Calculated properties

Compound	Space group	System	Functional	Remark	Result
O vacancy with added S near the amorphous SiO<sub>2</sub>/amorphous InGaZnO<sub>4</sub> interface	-	in the amorphous InGaZnO<sub>4</sub>, 0.7 Å away from interface 2	HISS	one site in one model; the same calculation in HSE06 missed its lab check	thermodynamic charge-state transition energy (+2/0) measured from the valence band top of amorphous InGaZnO<sub>4</sub> 2.49 eV
B3 AlP	-	K interstitial defect, Δμ<sub>i</sub> = 0 for all elements, relative to the elemental phases	rev-vdW-DF2 with HSE06 band edges	a lower state may be missing; not checked against measurements	E<sub>form</sub> (E<sub>F</sub> at midgap) 3.16 eV; most stable charge state with the Fermi level at midgap 1 e
beta-SiC	-	C antisite on the Si site paired with a C antisite on the Si site, 3C polytype, charge +2, Cs symmetry, local vibrational mode: the highest of 6, mainly a stretch of C-C	r2SCAN	the structure may be metastable in r2SCAN	share of the mode's kinetic energy on the defect's C with the shorter distance to its nearest C 0.53; fraction of the mode's kinetic energy on one C atom 1.48 Å from the defect C atom 0.42; deviation of the local-mode displacement from a ⟨111⟩ direction for the defect C atom having the shorter C–C nearest-neighbour distance 26 °
anatase TiO<sub>2</sub>	-	Ti-site Mg paired with a H interstitial defect, charge 0, spin 1/2, about Cs symmetry, nucleus: Mg with 6 O at 2.04 to 2.18 Å, part of the defect, 2.18 Å from the atom with the most spin	r²SCAN on HSE06 geometries	this charge is never the stable one; the isotropic part lacks core polarization	A<sub>iso</sub>(²⁵Mg) 1.46 MHz; b(²⁵Mg) = (A∥ − a)/2 -0.22 MHz
amorphous Ga-Zn mixed oxide with a molar Ga-to-Zn ratio of 5:1	-	O atom (bonded to 3 Ga at 1.83 to 1.89 Å) (the higher in coupling of 2 such), non-defective cell, melt-quench realization 8	HSE06 on r²SCAN geometries	such values missed their lab check; a learned potential made the glass	C_Q(¹⁷O) 6.81 MHz
α-Al<sub>2</sub>O<sub>3</sub>	-	Al-site Hf paired with Al-site Y, charge 0, spin 1/2, about C3 symmetry, nucleus: O with 3 Al at 1.81 to 1.96 Å and 1 Y at 2.09 Å, 4.05 Å from the atom with the most spin, mean of 3 alike	PBEsol on HSE06 geometries	-	isotropic hyperfine interaction with the oxygen-17 nucleus -1.06 MHz; anisotropic ¹⁷O hyperfine coupling constant b (A∥ = a + 2b) -1.01 MHz; eQV_zz/h at the ¹⁷O nucleus 3.22 MHz; net unpaired spin inside the atomic Voronoi polyhedron 0.009 electrons
α-quartz SiO<sub>2</sub>	P3<sub>2</sub>21	Si-site Al paired with a Li interstitial defect, charge 0, atom: Al with 4 O at 1.70 to 1.77 Å and 1 Li at 2.60 Å, part of the defect	HSE06 ΔSCF on r²SCAN geometries	such values missed their lab check, which had only other elements	Al 2p binding energy minus that of aluminum substituting for silicon in charge state -1 1.37 eV
clean Si(001)-(2×1) surface	-	band of the Ge-B stretch of BH2 bonded to two Ge (the lower in wavenumber of 2 such; one mode per cell) at the reacting site after the step BH3(g) → BH2* + H* (at the two atoms of one dimer (bare Ge and bare Ge)), A<sub>cell</sub> = 2.4 nm²	rev-vdW-DF2	the product may have lower forms	d<sub>avg</sub> of the bonds involved in the stretching mode 2.225 Å
a-InGaZnO (In:Ga:Zn = 3:2:1)	-	In atom (bonded to 6 O; 2.97 Å from the defect) at interstitial H (charge -1; as a hydroxyl; nearest metals Zn at 2.4 Å, Ga at 2.4 Å, Ga at 2.5 Å, Ga at 2.7 Å and In at 2.9 Å)	r2SCAN	such values missed their lab check, which had only other elements; a learned potential made the glass; metals trap two of the electrons, and in HSE06 such forms are almost never as stable as charge +1; includes a lasting rearrangement of the glass	indium-115 quadrupolar coupling C_Q 139 MHz; EFG asymmetry parameter η 0.41
w-AlN	-	Al-site Na, net spin moment: 1 μB for charge -1, 0 μB for charge -2	HISS	such barriers missed their lab check, and real ones can be far lower	Marcus-theory energy barrier to hole capture, initial charge -2 0.56 eV
clean Ge(100)-p(2×2) surface with asymmetric dimers	-	S atom (in F2S; bonded to 2 F, and to Ge of the surface) of reacted SF4 (split into F2S (on Ge) and 2 × F (on Ge)), surface coverage 0.78 nm⁻²	HSE06 ΔSCF on r²SCAN+rVV10 geometries	not checked against measurements; other products may be lower; less sure, as electrons probably drifted into a level that the hole pulls down	S 2p3/2 XPS peak shift in binding energy, referenced to S with 4 bonded F neighbours in SF<sub>4</sub> vapour -6.88 eV
the third transition state in the aqueous cleavage of the Si-O bond of Si(OH)F2-OSiH3 (a cluster model of SiO2) by H3PO4	-	2 further explicit waters, etchant at 1 mol/L, associative path; at this point: Si-O breaks	B3LYP-D4/C-PCM	-	Si–O_LG distance (LG: leaving group) 2.103 Å; magnitude of the imaginary wavenumber 40 1/cm
monoclinic HfO<sub>2</sub>	P2<sub>1</sub>/c	Hf-site Ca paired with Hf-site Zr, charge -1, spin 1/2, about C1 symmetry, nucleus: Hf with 7 O at 2.03 to 2.34 Å, 2.04 Å from the atom with the most spin	DD-PBE0 on HSE06 geometries	this charge is never the stable one; the isotropic part lacks core polarization	isotropic hyperfine coupling constant of ¹⁷⁷Hf -25.6 MHz; ¹⁷⁷Hf anisotropic hyperfine parameter b (A∥ = a + 2b) -1.02 MHz
trimethylindium on clean Au(111)	-	coverage 0.86 per nm², reacted: split into InC2H6 (on Au) and CH3 (on Au), 1 In-C bond opened	r²SCAN+rVV10	this method missed its lab check; the real surface's reconstruction is left out; other products may be lower	energy change on reactive adsorption of the gas-phase molecule (negative if exothermic) -1.59 eV
hydroxylated monoclinic ZrO<sub>2</sub>(-111) surface (4.5 bridging OH/nm²)	-	surface O atom (bonded to 3 Zr, and to Zr of the adsorbate; 0.8 Å below the adsorbate-free surface's top heavy atom) beside intact adsorbed Zr(NEtMe)4, surface coverage 0.75 nm⁻²	r²SCAN+rVV10	a bond of the surface opens	minimum bond distance r<sub>min</sub>(O–Zr) 2.19 Å; longest O–Zr bond 2.31 Å; bond length between surface O and adsorbate Zr 2.28 Å
the gas-phase dissociation MnCp(CO)(N2) → MnCp(N2) + CO	-	-	PBE0-D3(BJ)//ωB97X-D3(BJ)	not checked against measurements; a ground state's spin is unsure	bond dissociation energy at 0 K 1.04 eV
reaction Ir(cod)(Cp)* → Ir(Cp)* + cod* on Ir(111) precovered with 5.6 NH per nm²	-	1.61 nm² cell, cod: 1,5-cyclooctadiene	harmonic transition-state theory on r²SCAN+rVV10//rev-vdW-DF2	the same calculation in rev-vdW-DF2 missed its lab check on clean surfaces' barriers; the layer has a lower arrangement that the search missed; the search may have missed a lower arrangement of the layer; DFT didn't follow the whole path; may be too fast, as any rise to the separated fragments isn't counted	log10 of the forward rate constant in s⁻¹ at 200 °C -10.6; log10 of the forward rate constant in s⁻¹ at 300 °C -6.3; log10 of the forward rate constant in s⁻¹ at 400 °C -3.3; log10 γ (reaction probability per gas-phase collision with the surface, no blocking by the layer, 300 °C) -13.5
S diffusion along the coincidence interface of Ir(111) with O-terminated α-quartz SiO2(0001)	-	matched at 13:4 surface cells, rotated by 13.9°, SiO2 strained by -0.4% and -0.4%	RPBE	the same calculation in r2SCAN missed its lab check; an idealized interface	energy barrier for migration along [-101] of the pair formed by S on an Ir site and an Ir vacancy 2.41 eV; energy barrier for migration along [1-21] of the pair formed by S on an Ir site and an Ir vacancy 2.41 eV; energy barrier for S interstitial or interstitialcy migration along [-101] 1.55 eV; energy barrier for S interstitial or interstitialcy migration along [1-21] 1.55 eV
cubic BN	-	N-site C paired with B-site Mg, charge -1, spin 1/2, about C3v symmetry, nucleus: B with 4 N at 1.54 to 1.57 Å, 3.73 Å from the atom with the most spin, mean of 3 alike	r²SCAN on HSE06 geometries	-	¹¹B quadrupolar coupling constant C<sub>Q</sub> -0.20 MHz; net unpaired spin inside the atomic Voronoi polyhedron 0.009 electrons
the aqueous oxidation of the Si-H bond of Si(GeH3)3-H (a cluster model of SiGe) by H2O2 with F⁻	-	3 further explicit waters, etchant at 1 mol/L, its parts already together, multistep oxidation	ωB97M-V/SMD//B3LYP-D4	this method missed its lab check	free energy of the pre-reaction complex with respect to the isolated reactants at 25 °C 23.2 kJ/mol; Gibbs free energy change at 25 °C from the separated reactants to transition state 1 (Si-F bond-forming step) 56.8 kJ/mol; free energy of the adduct intermediate relative to the isolated reactants at 25 °C 45.7 kJ/mol; second transition-state free energy at 25 °C for oxygen–hydrogen bond formation with hydrogen transfer and cleavage of the Si–H and O–O bonds, referenced to infinitely separated reactants 132.7 kJ/mol; product-complex free energy at 25 °C, referenced to the free reactants -384.6 kJ/mol
gaseous TaCl5(NCMe)	-	name: (acetonitrile)pentachlorotantalum	binary-encounter-Bethe (BEB) theory on G0W0 levels//ωB97X-D3(BJ)	not checked against measurements	total electron-impact ionization cross section Q<sub>ion</sub>(12 eV) 0.848 Å²; total electron-impact ionization cross section Q<sub>ion</sub>(15 eV) 4.65 Å²; total electron-impact ionization cross section Q<sub>ion</sub>(20 eV) 11.6 Å²; total electron-impact ionization cross section Q<sub>ion</sub>(30 eV) 20.7 Å²; total electron-impact ionization cross section Q<sub>ion</sub>(50 eV) 27.7 Å²; total electron-impact ionization cross section Q<sub>ion</sub>(70 eV) 28.9 Å²
a-InGaZnO (In:Ga:Zn = 2:3:1)	-	Zn atom (bonded to 4 O; 3.42 Å from the defect) at an O vacancy with one H 2.5 Å away (charge -1; as H on metal; the missing O was bonded to 2 Ga and 1 Zn; the metals nearest to the vacant site are Ga at 1.4 Å, Zn at 1.6 Å, Ga at 2.9 Å, Ga at 3.4 Å and Zn at 3.4 Å)	HSE06 on r²SCAN geometries	such values missed their lab check; a learned potential made the glass; metals trap two of the electrons, and in HSE06 such forms are almost never as stable as charge +1	⁶⁷Zn quadrupole coupling C_Q (eQV_zz/h) 17.1 MHz
SiH<sub>2</sub>F(ads) → SiHF(ads) + H(ads) on NiSi(010) (Ni/Si termination, b < a < c)	-	-	rev-vdW-DF2	this method missed its lab check; a bond is so stretched that an adsorbate may be little more than its pieces; the saddle has no imaginary mode on a rigid slab; the barrier may be too low, as DFT didn't follow the whole path	activation barrier relative to the adsorbed reactant 0.17 eV
orthorhombic Hf0.5Zr0.5O2 between TiN(111) electrodes	-	added O atom (bonded to 3 Ti at 2.20 to 2.27 Å and 2 Zr at 2.23 to 2.34 Å; 1.4 Å outside the electrode's outer plane that the polarization points towards) at interstitial O (1.4 Å outside the electrode's outer plane that the polarization points towards) in a stack	PBEsol ΔSCF on r²SCAN geometries	atoms' shifts narrowly missed their lab check; one small model of the interface; the stack's own moments are left out; the oxide's binding energies are probably too high	Fermi-level-referenced O 1s binding energy (calibrated with one measured line) 531.48 eV
a-SiOₓ (x = 1.5, Si<sub>44</sub>O<sub>66</sub> model)	-	one HF molecule, at one cell's bottleneck, in a ring of 7 Si and 7 O atoms, centred 2.33 Å from the nearest atom of the undisturbed glass, closest contact H to O 1.53 Å	r²SCAN+rVV10	not checked against measurements; the glass is a bond-switching model	permeation energy barrier ΔE<sub>perm</sub> (top of the easiest pathway through the glass, with the free gas as zero) 0.06 eV; overall diffusion barrier along the optimal minimum-energy path (MEP) through the glass, referenced to the lowest-energy site 0.69 eV; ZPE correction to the permeation barrier 0.08 eV
Ti(OiPr)4 adsorbed on bare In0.5Ga0.5As(110)	-	not dissociated, surface concentration 0.51E14 cm-2	r²SCAN+rVV10	the alloy is an ordered stand-in	net Bader charge of the adsorbate -0.05 e; adsorption-induced vacuum level shift -1.07 eV
gas-phase dissociation TaCl4(hfac) → TaCl3(hfac) + Cl	-	hfac: hexafluoroacetylacetonato	PBE0-D3(BJ)//ωB97X-D3(BJ)	not checked against measurements	bond dissociation energy at 0 K 3.18 eV
amorphous phase of Ru<sub>60</sub>Al<sub>15</sub>N<sub>25</sub>	-	melted and then quenched	PBEsol	its elements have begun to separate, so it may depend on the cell's size; a learned potential made the glass	N(E<sub>F</sub>) 0.71 states/(eV atom)
cubic rocksalt (B1) ZnO doped with yttrium on 8.33% of the cation sites, charge-balanced by vacancies on 4.17% of the cation sites	-	fully relaxed Zn<sub>42</sub>Y<sub>4</sub>O<sub>48</sub> supercell, one special quasi-random structure	r²SCAN+rVV10	-	mean Bader net atomic charge on zinc 1.33 e; mean Bader net atomic charge on yttrium 2.19 e; mean Bader net atomic charge on oxygen -1.34 e
a-InGaZnO (In:Ga:Zn = 5:1:3)	-	O atom (of those within 4 Å) whose 1s level changes most at an O vacancy (charge 0)	LAK ΔSCF on r²SCAN geometries	not checked against measurements; a learned potential made the glass; some sites may ionize in a larger cell; some sites aren't minima in HSE06	O 1s core-level shift (CLS) averaged over 21 sites and referenced to the mean O binding energy in the defect-free film -0.16 eV; O 1s core-level shift (CLS) from the mean O 1s BE of the defect-free film, minimum across 21 sites -1.03 eV; maximum ΔE<sub>B</sub>(O 1s) over 21 sites, referenced to the mean for O in the defect-free film 0.55 eV; intersite spread in the chemical shift of the O 1s photoelectron binding energy (1σ, 21 sites) 0.36 eV; average O 1s binding energy of the 6 sites bonded to 2 In and 1 Ga minus the average for O in the defect-free film -0.11 eV; average O 1s binding energy of the 5 sites bonded to 3 In and 1 Zn minus the average for O in the defect-free film -0.34 eV
6-atom manganese nucleus on the surface of monolayer MoTe<sub>2</sub>	-	lowest-energy structure found, unreacted with the surface	rev-vdW-DF2	the same calculation in r2SCAN+rVV10 missed its lab check; rests on an intact structure that is metastable against reacting with the surface; its magnetic state differs between methods	average energy per atom needed to remove all atoms of the cluster from the surface to vacuum as free atoms 1.86 eV; splitting energy into 3-atom + 3-atom adsorbed clusters 0.28 eV
TiN	Fm-3m	randomly placed Cu atoms on Ti sites, 2.9 per 100 lattice sites, or 6% of the Ti sites	r²SCAN on PBEsol geometries	-	rough proportion of the projected density of states (PDOS) at the Fermi energy due to titanium 87 %; rough proportion of the projected density of states (PDOS) at the Fermi energy due to nitrogen 11 %; rough proportion of the projected density of states (PDOS) at the Fermi energy due to copper 2 %